DFT results

- hydroxylated wurtzite ZnO(0001), with 5.6 bridging OH per nm², reaction C6H6N* + H* → aniline at a full inhibitor layer of aniline (bound by aniline + OH* → C6H6N* + H2O; 4.9 per nm²), 1.44 nm² cell: r2SCAN+rVV10 (remark: this method missed its lab check on layers' densities and losses; the polar slab has an unscreened field) greatest barrier out of a local minimum on the reaction path 1.97 eV, ΔE_des (gaseous product) 0.91 eV